With HSE06@PBE, we obtain for In2Ga3AlP6 [Cm] a calculated lowest direct band-gap energy E$_{dir}$ of 1.942 eV. With PBEsol, we obtain for InFe$_3$O$_6$ [R3] (+1% biaxial strain in the (0001) plane) a length of lattice vector a of 5.187 Å, a lattice parameter c of 13.69 Å, a crystal density of 5.910 g/cm3, an avg. NN distance r$_{NN}$ of 1.958 Å, a minimum first-shell coordination distance d$_{min}$ of O of 1.936 Å and a longest O bond length in the first coordination shell of 2.270 Å. Calculations on Hf$_2$GeNbO$_8$ [Pmm2] (on the lattice of Hf2ZrNbO8) with PBEsol yield an avg. NN distance r$_{NN}$ of 2.009 Å and a ⟨d⟩ from the Ge site to its 4 NNs of 2.013 Å. Calculations on CoNiCu [Fmm2] with PET-OMat-S (machine-learned potential) yield a volume per atom of 11.2 A^3/atom.